Simulation summary

compound  symmetry  method  result
LaMg5Ga3  Cmcm  r2SCAN meta-GGA  imaginary part of the dielectric constant due to interband transitions at 3 eV 14; imaginary part of the dielectric constant due to interband transitions at 5 eV 3.5
LaNiPdZn  R3m  r2SCAN meta-GGA  imaginary part of the dielectric constant due to interband transitions at 0.5 eV 66; imaginary part of the dielectric constant due to interband transitions at 0.75 eV 53; imaginary part of the dielectric constant due to interband transitions at 1 eV 30; imaginary part of the dielectric constant due to interband transitions at 1.25 eV 21; imaginary part of the dielectric constant due to interband transitions at 1.5 eV 21; imaginary part of the dielectric constant due to interband transitions at 2 eV 20
Ti6Rh7Ga16  Fm-3m  r2SCAN meta-GGA  imaginary part of the dielectric constant due to interband transitions at 0.5 eV 66; imaginary part of the dielectric constant due to interband transitions at 0.75 eV 41; imaginary part of the dielectric constant due to interband transitions at 1 eV 27; imaginary part of the dielectric constant due to interband transitions at 1.25 eV 27; imaginary part of the dielectric constant due to interband transitions at 1.5 eV 31; imaginary part of the dielectric constant due to interband transitions at 2 eV 23
Zr8Ga2C3N3  P-3m1  r2SCAN meta-GGA  imaginary part of the dielectric constant due to interband transitions at 0.5 eV 57; imaginary part of the dielectric constant due to interband transitions at 0.75 eV 47; imaginary part of the dielectric constant due to interband transitions at 1 eV 33; imaginary part of the dielectric constant due to interband transitions at 1.25 eV 24; imaginary part of the dielectric constant due to interband transitions at 1.5 eV 24; imaginary part of the dielectric constant due to interband transitions at 2 eV 22
CaAu2GaAl  P4/nmm  r2SCAN meta-GGA  imaginary part of the dielectric constant due to interband transitions at 3 eV 4.5; imaginary part of the dielectric constant due to interband transitions at 5 eV 5.4
Lu2HfIr3  P4/mmm  r2SCAN meta-GGA  imaginary part of the dielectric constant due to interband transitions at 0.5 eV 69; imaginary part of the dielectric constant due to interband transitions at 0.75 eV 35; imaginary part of the dielectric constant due to interband transitions at 1 eV 32; imaginary part of the dielectric constant due to interband transitions at 1.25 eV 31; imaginary part of the dielectric constant due to interband transitions at 1.5 eV 25; imaginary part of the dielectric constant due to interband transitions at 2 eV 13
CuAl2-type Zr2Ni  -  r2SCAN meta-GGA  imaginary part of the dielectric constant due to interband transitions at 0.5 eV 121; imaginary part of the dielectric constant due to interband transitions at 0.75 eV 87; imaginary part of the dielectric constant due to interband transitions at 1 eV 59; imaginary part of the dielectric constant due to interband transitions at 1.25 eV 45; imaginary part of the dielectric constant due to interband transitions at 1.5 eV 32; imaginary part of the dielectric constant due to interband transitions at 2 eV 21
Ni5Cu2Ga2  C2/m  r2SCAN meta-GGA  imaginary part of the dielectric constant due to interband transitions at 0.5 eV 83; imaginary part of the dielectric constant due to interband transitions at 0.75 eV 61; imaginary part of the dielectric constant due to interband transitions at 1 eV 47; imaginary part of the dielectric constant due to interband transitions at 1.25 eV 32; imaginary part of the dielectric constant due to interband transitions at 1.5 eV 25; imaginary part of the dielectric constant due to interband transitions at 2 eV 16
La3Pt4In2Ge2  P-3m1  r2SCAN meta-GGA  imaginary part of the dielectric constant due to interband transitions at 0.5 eV 45; imaginary part of the dielectric constant due to interband transitions at 0.75 eV 50; imaginary part of the dielectric constant due to interband transitions at 1 eV 50; imaginary part of the dielectric constant due to interband transitions at 1.25 eV 37; imaginary part of the dielectric constant due to interband transitions at 1.5 eV 21; imaginary part of the dielectric constant due to interband transitions at 2 eV 13
Zr5C3As2  R-3m  r2SCAN meta-GGA  imaginary part of the dielectric constant due to interband transitions at 3 eV 13; imaginary part of the dielectric constant due to interband transitions at 5 eV 8.9
Y2AgAu4Al3  P-4m2  r2SCAN meta-GGA  imaginary part of the dielectric constant due to interband transitions at 0.5 eV 81; imaginary part of the dielectric constant due to interband transitions at 0.75 eV 51; imaginary part of the dielectric constant due to interband transitions at 1 eV 31; imaginary part of the dielectric constant due to interband transitions at 1.25 eV 22; imaginary part of the dielectric constant due to interband transitions at 1.5 eV 19; imaginary part of the dielectric constant due to interband transitions at 2 eV 7.8
V5Mo4Re  P4/mmm  r2SCAN meta-GGA  imaginary part of the dielectric constant due to interband transitions at 3 eV 24; imaginary part of the dielectric constant due to interband transitions at 5 eV 16
CaPt5  P6/mmm  r2SCAN meta-GGA  imaginary part of the dielectric constant due to interband transitions at 0.5 eV 127; imaginary part of the dielectric constant due to interband transitions at 0.75 eV 57; imaginary part of the dielectric constant due to interband transitions at 1 eV 59; imaginary part of the dielectric constant due to interband transitions at 1.25 eV 38; imaginary part of the dielectric constant due to interband transitions at 1.5 eV 28; imaginary part of the dielectric constant due to interband transitions at 2 eV 20
MgIr3  Imm2  r2SCAN meta-GGA  imaginary part of the dielectric constant due to interband transitions at 3 eV 21; imaginary part of the dielectric constant due to interband transitions at 5 eV 6.8
Ni3AuC  Pm-3m  r2SCAN meta-GGA  imaginary part of the dielectric constant due to interband transitions at 3 eV 9.6; imaginary part of the dielectric constant due to interband transitions at 5 eV 8.3
NbAgAu2  P4/mmm  r2SCAN meta-GGA  imaginary part of the dielectric constant due to interband transitions at 3 eV 10; imaginary part of the dielectric constant due to interband transitions at 5 eV 8.1
HfTiInC  P-6m2  r2SCAN meta-GGA  imaginary part of the dielectric constant due to interband transitions at 3 eV 12; imaginary part of the dielectric constant due to interband transitions at 5 eV 11
Y2Rh3PdIn2  P3m1  r2SCAN meta-GGA  imaginary part of the dielectric constant due to interband transitions at 0.5 eV 89; imaginary part of the dielectric constant due to interband transitions at 0.75 eV 47; imaginary part of the dielectric constant due to interband transitions at 1 eV 35; imaginary part of the dielectric constant due to interband transitions at 1.25 eV 30; imaginary part of the dielectric constant due to interband transitions at 1.5 eV 24; imaginary part of the dielectric constant due to interband transitions at 2 eV 18
NiPd6Pt  P4/mmm  r2SCAN meta-GGA  imaginary part of the dielectric constant due to interband transitions at 3 eV 9.9; imaginary part of the dielectric constant due to interband transitions at 5 eV 4.8
Y2RhZn2  C2/c  r2SCAN meta-GGA  imaginary part of the dielectric constant due to interband transitions at 0.5 eV 84; imaginary part of the dielectric constant due to interband transitions at 0.75 eV 50; imaginary part of the dielectric constant due to interband transitions at 1 eV 38; imaginary part of the dielectric constant due to interband transitions at 1.25 eV 29; imaginary part of the dielectric constant due to interband transitions at 1.5 eV 23; imaginary part of the dielectric constant due to interband transitions at 2 eV 15
Sc2Hf6Zr  C2/m  r2SCAN meta-GGA  imaginary part of the dielectric constant due to interband transitions at 3 eV 14; imaginary part of the dielectric constant due to interband transitions at 5 eV 7.1
LaNi3Ga4  P4/mmm  r2SCAN meta-GGA  imaginary part of the dielectric constant due to interband transitions at 3 eV 12; imaginary part of the dielectric constant due to interband transitions at 5 eV 6.3
Ta5W3  Cmmm  r2SCAN meta-GGA  imaginary part of the dielectric constant due to interband transitions at 3 eV 17; imaginary part of the dielectric constant due to interband transitions at 5 eV 17
Ga2Nb3S6  R32  r2SCAN+rVV10  imaginary part of the dielectric constant due to interband transitions at 3 eV 12; imaginary part of the dielectric constant due to interband transitions at 5 eV 14
MgNi2P2  I4/mmm  r2SCAN meta-GGA  imaginary part of the dielectric constant due to interband transitions at 3 eV 16; imaginary part of the dielectric constant due to interband transitions at 5 eV 7.4
BaPtAgIn  R3m  r2SCAN meta-GGA  imaginary part of the dielectric constant due to interband transitions at 3 eV 5.6; imaginary part of the dielectric constant due to interband transitions at 5 eV 4.0
MgCoZn12  C2/m  r2SCAN meta-GGA  imaginary part of the dielectric constant due to interband transitions at 0.5 eV 68; imaginary part of the dielectric constant due to interband transitions at 0.75 eV 44; imaginary part of the dielectric constant due to interband transitions at 1 eV 48; imaginary part of the dielectric constant due to interband transitions at 1.25 eV 40; imaginary part of the dielectric constant due to interband transitions at 1.5 eV 39; imaginary part of the dielectric constant due to interband transitions at 2 eV 40
PdBe5  F-43m  r2SCAN meta-GGA  imaginary part of the dielectric constant due to interband transitions at 3 eV 12; imaginary part of the dielectric constant due to interband transitions at 5 eV 10
Ta3SiN4  Pm-3m  r2SCAN meta-GGA  imaginary part of the dielectric constant due to interband transitions at 0.5 eV 51; imaginary part of the dielectric constant due to interband transitions at 0.75 eV 30; imaginary part of the dielectric constant due to interband transitions at 1 eV 23; imaginary part of the dielectric constant due to interband transitions at 1.25 eV 21; imaginary part of the dielectric constant due to interband transitions at 1.5 eV 16; imaginary part of the dielectric constant due to interband transitions at 2 eV 17
Ca2Ir4GeP3  P-4m2  r2SCAN meta-GGA  imaginary part of the dielectric constant due to interband transitions at 3 eV 9.8; imaginary part of the dielectric constant due to interband transitions at 5 eV 7.2
Ca2Rh4ZnGa3  P-4m2  r2SCAN meta-GGA  imaginary part of the dielectric constant due to interband transitions at 3 eV 9.2; imaginary part of the dielectric constant due to interband transitions at 5 eV 4.2
Mg3Cu2  R-3  r2SCAN meta-GGA  imaginary part of the dielectric constant due to interband transitions at 0.5 eV 190; imaginary part of the dielectric constant due to interband transitions at 0.75 eV 89; imaginary part of the dielectric constant due to interband transitions at 1 eV 58; imaginary part of the dielectric constant due to interband transitions at 1.25 eV 36; imaginary part of the dielectric constant due to interband transitions at 1.5 eV 21; imaginary part of the dielectric constant due to interband transitions at 2 eV 8.6